DFT results

| Crystal | Symmetry | System | Method | Remark | Surface energy per unit area [J m⁻²] |
|---|---|---|---|---|---|
| powellite (calcium molybdate) | - | (101) surface | DFT (r2SCAN) | - | 0.67 |
| FeMn₇ | Fm-3m | (211) surface | DFT (r2SCAN) | - | 2.01 |
| Ni₉Mg₂La | R-3m | (10-14) surface | DFT (r2SCAN) | - | 1.78 |
| Mg2RhCu3 | R-3m | (11-23) surface | DFT (r2SCAN) | - | 1.49 |
| NaCuS2 | Pnnm | (100) surface | DFT (r2SCAN) | - | 0.36 |
| AlCo₂Si | Fm-3m | (331) surface | DFT (r2SCAN) | - | 2.23 |
| Ti3Pt | Pm-3n | (310) surface | DFT (r2SCAN) | - | 2.30 |
| Al₄MgO₇ | C2/c | (100) surface | DFT (r2SCAN) | - | 0.69 |
| AgLaBaS₃ | Pnma | (100) surface | r2SCAN+rVV10 | - | 0.79 |
| GaFe₈Ta₃ | P3m1 | (01-11) surface | DFT (r2SCAN) | - | 2.62 |
| SrAg9Al2 | I41/amd | (101) surface | DFT (r2SCAN) | - | 0.94 |
| Al₃BaSi | I4mm | (110) surface | DFT (r2SCAN) | - | 0.80 |
| C₁₅H₈O₂NF₃ | Cc | (20-1) surface | r2SCAN+rVV10 | - | 0.15 |
| CaGdHg2 | Fm-3m | (111) surface | r2SCAN+rVV10 | - | 1.04 |
| β-Cu₃Ti | - | (121) surface | DFT (r2SCAN) | - | 1.96 |
| Al₂SrSiO₃N₂ | P2₁2₁2₁ | (001) surface | DFT (r2SCAN) | - | 1.49 |
| C₆O₃N₆ | P6₃/m | (10-12) surface | r2SCAN+D4 | - | 0.09 |
| W₇Ti | P4/mmm | (112) surface | DFT (r2SCAN) | - | 3.40 |
| MgZr5N6 | C2/m | (131) surface | DFT (r2SCAN) | - | 1.54 |
| GaAu₃Mg₂ | P-3m1 | (10-13) surface | DFT (r2SCAN) | - | 0.82 |
| Co2Sn3S3 | R-3 | (10-11) surface, no spin | DFT (r2SCAN) | - | 0.92 |
| Ni₄Ti₄Ge₇ | I4/mmm | (411) surface, no spin | DFT (PBEsol) | - | 1.72 |
| Na₃CrF₆ (sodium hexafluorochromate(III)) | P2₁/c | (101) surface | r2SCAN+U | perhaps lowered by a distortion | 0.52 |
| ScAl2CON | R3m | (10-11) surface | DFT (r2SCAN) | - | 2.51 |